## YPt5Sb in P4/mmm
DFT (r2SCAN) results
plasma energy ħω_p along a: 2.5 eV
ω_p (E ∥ c): 3.3 eV

## Zr3NiRhPdAl3 in P-6
DFT (r2SCAN) results
plasma frequency ω_p: 3.0 eV
⟨v_F²⟩^(1/2): 0.39 ×10⁶ m/s
Allen–Dynes logarithmically averaged phonon energy: 13 meV
λ-weighted rms phonon frequency √⟨ω²⟩: 18 meV
λ⟨(ħω)²⟩: 100 meV²
λ-weighted median phonon energy: 16 meV

## Pt2Te3 in R-3m
PBEsol+SOC results
plasma frequency ω_p: 3.5 eV
⟨v_F²⟩^(1/2): 0.64 ×10⁶ m/s
Allen–Dynes logarithmically averaged phonon energy: 11 meV
λ-weighted rms phonon frequency √⟨ω²⟩: 14 meV
λ⟨(ħω)²⟩: 45 meV²
λ-weighted median phonon energy: 12 meV

## ZrRe2 in P63/mmc
DFT (r2SCAN) results
plasma energy ħω_p along a: 4.1 eV
ω_p (E ∥ c): 4.4 eV

## Zr5Si3N in P63/mcm
DFT (r2SCAN) results
plasma energy ħω_p along a: 2.2 eV
ω_p (E ∥ c): 3.4 eV

## Pt4Si in P4/nmm
PBEsol+SOC results
plasma frequency ω_p: 4.7 eV
⟨v_F²⟩^(1/2): 0.56 ×10⁶ m/s
Allen–Dynes logarithmically averaged phonon energy: 12 meV
λ-weighted rms phonon frequency √⟨ω²⟩: 16 meV
λ⟨(ħω)²⟩: 57 meV²
λ-weighted median phonon energy: 12 meV

## Hf3N in P6322
DFT (r2SCAN) results
plasma energy ħω_p along a: 1.4 eV
ω_p (E ∥ c): 3.0 eV

## Ti2SbP in P63/mmc
DFT (r2SCAN) results
plasma frequency ω_p: 2.3 eV
⟨v_F²⟩^(1/2): 0.33 ×10⁶ m/s
Allen–Dynes logarithmically averaged phonon energy: 25 meV
λ-weighted rms phonon frequency √⟨ω²⟩: 30 meV
λ⟨(ħω)²⟩: 120 meV²
λ-weighted median phonon energy: 28 meV

## TaGa2Al in I-4m2
DFT (r2SCAN) results
plasma energy ħω_p along a: 2.3 eV
ω_p (E ∥ c): 1.9 eV

## LuAgSi in P-62m
DFT (r2SCAN) results
plasma frequency ω_p: 1.5 eV
⟨v_F²⟩^(1/2): 0.36 ×10⁶ m/s
total DOS at the Fermi level (both spins): 0.13 per eV per atom
electron-phonon coupling strength: 0.13
transport electron-phonon coupling constant: 0.14
λ_tr-weighted median phonon energy: 13 meV

## CeCo4B4-type YRh4B4
DFT (r2SCAN) results
plasma energy ħω_p along a: 4.1 eV
ω_p (E ∥ c): 3.2 eV

## NaAlSi in P4/nmm
DFT (r2SCAN) results
plasma energy ħω_p along a: 2.0 eV
ω_p (E ∥ c): 0.33 eV